Compound; System; Functional; Remark; Minimum adsorbate–surface Si–Ni distance [Å]; Minimum adsorbate–surface H–Ni distance [Å]; Largest Si-H bond length inside the adsorbate [Å]; r(Si–Cl) within the adsorbate [Å]
SiH2Cl adsorbed on Ni-terminated δ-Ni2Si(100) (axes b < a < c) precovered with 2.9 CH2CHCH2 per nm²; 1.05 nm² cell; rev-vdW-DF2; the layer rearranges into a higher form than its reference, and a lower one may exist; 2.21; 1.63; 1.68; 2.12